First-principles data

When the (10-10) surface of YNiIn (P-62m) (6.4 Å slab) is calculated with r²SCAN+rVV10 (remark: doubtful), the average DOS within approximately ±0.2 eV of the Fermi level is 1.026 states/eV per atom.

When the (110) surface of Sc4Rh3Cu (P4/mmm) (9.0 Å slab) is calculated with r²SCAN+SOC, the average DOS within approximately ±0.2 eV of the Fermi level is 0.655 states/eV per atom.

When YHfSb (P4/nmm) is calculated with r²SCAN+rVV10, the average DOS within approximately ±0.2 eV of the Fermi level is 0.754 states/eV per atom.

We ran r²SCAN+D4+SOC on the (001) surface of In6GaBi2 (C2/m) (7.9 Å slab) and found that its average DOS within approximately ±0.2 eV of the Fermi level is 0.423 states/eV per atom.

When CoPt5 (Cmmm) is calculated with r²SCAN+rVV10, the average DOS within approximately ±0.2 eV of the Fermi level is 0.925 states/eV per atom, the near-EF spin polarization is -12.74 % and the largest local spin magnetic moment μ_spin is 2.328 Bohr magnetons.

When a (010)-oriented film of TaRu (roughly 10 Å in thickness, outermost Ru sites occupied by Cu) is calculated with r²SCAN, the average DOS within approximately ±0.2 eV of the Fermi level is 0.706 states/eV per atom.

When a sheet of Ta2CSb2 (R-3m) (1 layer) is calculated with MS-B86bl, the average DOS within approximately ±0.2 eV of the Fermi level is 0.406 states/eV per atom.

We ran LDA on YCuBC (P4/nmm) and found that its average DOS within approximately ±0.2 eV of the Fermi level is 0.273 states/eV per atom, its modulus of rigidity (Hill average) is 91.61 GPa, its Young's modulus E in the Hill approximation is 230.8 GPa, its elastic stiffness c11 is 276.9 GPa, its elastic stiffness c12 is 116.8 GPa and its elastic stiffness c13 is 93.28 GPa.

When Zr2TiSe3Te3 (Cm) is calculated with r²SCAN+D3(BJ), the average DOS within approximately ±0.2 eV of the Fermi level is 0.185 states/eV per atom.

We ran LDA on HfIn2 (Cmmm) and found that its average DOS within approximately ±0.2 eV of the Fermi level is 0.373 states/eV per atom.

We ran r²SCAN+rVV10 on the (001) surface of trinickel phosphide (Cmcm) (6.6 Å slab) and found that its average DOS within approximately ±0.2 eV of the Fermi level is 0.686 states/eV per atom.

When the (11-20) surface of Y2Cu6Al (P-3m1) (10.7 Å film) is calculated with HSE06, the average DOS within approximately ±0.2 eV of the Fermi level is 0.450 states/eV per atom.

When a (010)-oriented film of La3Pd3Ge (slab thickness of about 9 Å, indexed in the ordered cell, La atoms nearest the surface replaced with Lu) is calculated with MS-B86bl, the average DOS within approximately ±0.2 eV of the Fermi level is 0.671 states/eV per atom.

We ran HSE06 on the (100) surface of In3BiTe4 (I4/mmm) (15.6 Å slab) and found that its average DOS within approximately ±0.2 eV of the Fermi level is 0.455 states/eV per atom.

When Ti2RuRh (Fm-3m) is calculated with r²SCAN, the average DOS within approximately ±0.2 eV of the Fermi level is 0.885 states/eV per atom and the mean Fermi speed is 3.341 10⁵ m/s.

We ran LDA on the (010) surface of YNbN2 (Pnma) (8.1 Å slab) and found that its average DOS within approximately ±0.2 eV of the Fermi level is 0.428 states/eV per atom.

When a (101) film of Zr5Ga3 (about 7 Å thick) is calculated with N12, the average DOS within approximately ±0.2 eV of the Fermi level is 1.305 states/eV per atom.

When the (10-10) surface of MgYAl (P-62m) (6.3 Å slab) is calculated with PBEsol, the average DOS within approximately ±0.2 eV of the Fermi level is 1.088 states/eV per atom.

We ran LDA on the (010) surface of Pd4Ni2Ge2Si (Amm2) (21.7 Å slab) and found that its average DOS within approximately ±0.2 eV of the Fermi level is 0.303 states/eV per atom.

We ran optB86b-vdW on the (100) surface of Mg4PtCu (I422) (12.8 Å film) (remark: doubtful) and found that its average DOS within approximately ±0.2 eV of the Fermi level is 0.353 states/eV per atom.

We ran HSE06 on the (10-10) surface of Al5Si (P-62m) (16.9 Å slab) and found that its average DOS within approximately ±0.2 eV of the Fermi level is 0.366 states/eV per atom.

We ran r²SCAN+D3(BJ)-ATM on LaAu (Pnma) and found that its average DOS within approximately ±0.2 eV of the Fermi level is 0.783 states/eV per atom.

When the (110) surface of Sc2ZrPd (P4/mmm) (11.6 Å slab) is calculated with HSE06, the average DOS within approximately ±0.2 eV of the Fermi level is 0.865 states/eV per atom.

When the (110) surface of MgSc3Ni2 (P4/mmm) (8.9 Å slab) is calculated with PBEsol, the average DOS within approximately ±0.2 eV of the Fermi level is 0.829 states/eV per atom.

When the (11-20) surface of In2TeSe (R-3m) (6.4 Å slab) is calculated with HSE06, the average DOS within approximately ±0.2 eV of the Fermi level is 0.281 states/eV per atom.

When SrZn2Sn2 (P21/m) is calculated with r²SCAN+SOC, the average DOS within approximately ±0.2 eV of the Fermi level is 0.197 states/eV per atom.

When the (100) surface of Mg2Ir2Al (Immm) (5.8 Å slab) is calculated with r²SCAN, the average DOS within approximately ±0.2 eV of the Fermi level is 0.791 states/eV per atom.

We ran r²SCAN on the (001) surface of HfRhSi (Pnma) (11.1 Å slab) and found that its average DOS within approximately ±0.2 eV of the Fermi level is 0.736 states/eV per atom.

When Ga2PSb (C2/m) is calculated with r²SCAN, the average DOS within approximately ±0.2 eV of the Fermi level is 0.408 states/eV per atom and the mean Fermi speed is 9.176 10⁵ m/s.

When WTiSi2C4 (P3m1) is calculated with r²SCAN+SOC, the average DOS within approximately ±0.2 eV of the Fermi level is 0.285 states/eV per atom.

We ran HSE06 on a (10-10)-oriented film of Ca2Pd4InSn (roughly 8 Å in thickness, outermost Ca sites occupied by Sr) (remark: doubtful) and found that its average DOS within approximately ±0.2 eV of the Fermi level is 0.404 states/eV per atom.

When the (110) surface of MgScZnIn (F-43m) (16.8 Å slab) is calculated with PBEsol, the average DOS within approximately ±0.2 eV of the Fermi level is 0.438 states/eV per atom.